Calculated properties

1. Be3GeN5P (P1), temperature: 300: Boltzmann equation in PET-MAD, on a structure that the potential relaxed and DFT didn't directionally averaged lattice contribution to the thermal conductivity at 300 K (MLFF + BTE) 62.80 W/(m K), largest principal value of the lattice thermal conductivity tensor at 300 K (machine learning interatomic potential, phonon BTE) 68.88 W/(m K), lattice thermal conductivity along the least conductive direction at 300 K (BTE, machine-learned potential) 55.37 W/(m K), ratio of maximum to minimum directional lattice thermal conductivity at 300 K from the Boltzmann transport equation with a machine learning interatomic potential 1.24, directionally averaged lattice thermal conductivity κL of the isotopically pure crystal at 300 K from the phonon BTE with an ML potential 68.93 W/(m K), MLIP-BTE average phonon linewidth normalized by frequency at 300 K 0.26 %
2. Ga2GeN4Zn (I-42m), temperature: 300: Boltzmann equation in PET-MAD, on a structure that the potential relaxed and DFT didn't directionally averaged lattice contribution to the thermal conductivity at 300 K (MLFF + BTE) 90.80 W/(m K), largest principal value of the lattice thermal conductivity tensor at 300 K (machine learning interatomic potential, phonon BTE) 92.06 W/(m K), lattice thermal conductivity along the least conductive direction at 300 K (BTE, machine-learned potential) 90.16 W/(m K), ratio of maximum to minimum directional lattice thermal conductivity at 300 K from the Boltzmann transport equation with a machine learning interatomic potential 1.02, directionally averaged lattice thermal conductivity κL of the isotopically pure crystal at 300 K from the phonon BTE with an ML potential 101.62 W/(m K), MLIP-BTE average phonon linewidth normalized by frequency at 300 K 0.39 %
3. lutetium orthotantalate (P2/c), temperature: 300: Boltzmann equation in PET-MAD, on a structure that the potential relaxed and DFT didn't directionally averaged lattice contribution to the thermal conductivity at 300 K (MLFF + BTE) 5.52 W/(m K), largest principal value of the lattice thermal conductivity tensor at 300 K (machine learning interatomic potential, phonon BTE) 7.07 W/(m K), lattice thermal conductivity along the least conductive direction at 300 K (BTE, machine-learned potential) 3.29 W/(m K), ratio of maximum to minimum directional lattice thermal conductivity at 300 K from the Boltzmann transport equation with a machine learning interatomic potential 2.15, directionally averaged lattice thermal conductivity κL of the isotopically pure crystal at 300 K from the phonon BTE with an ML potential 5.53 W/(m K), MLIP-BTE average phonon linewidth normalized by frequency at 300 K 2.20 %
4. Cu6Pb3Sb2Se32Sn6Sr9 (R3), temperature: 300: Boltzmann equation in PET-MAD, on a structure that the potential relaxed and DFT didn't directionally averaged lattice contribution to the thermal conductivity at 300 K (MLFF + BTE) 0.33 W/(m K), largest principal value of the lattice thermal conductivity tensor at 300 K (machine learning interatomic potential, phonon BTE) 0.34 W/(m K), lattice thermal conductivity along the least conductive direction at 300 K (BTE, machine-learned potential) 0.33 W/(m K), ratio of maximum to minimum directional lattice thermal conductivity at 300 K from the Boltzmann transport equation with a machine learning interatomic potential 1.03, directionally averaged lattice thermal conductivity κL of the isotopically pure crystal at 300 K from the phonon BTE with an ML potential 0.33 W/(m K), MLIP-BTE average phonon linewidth normalized by frequency at 300 K 6.68 %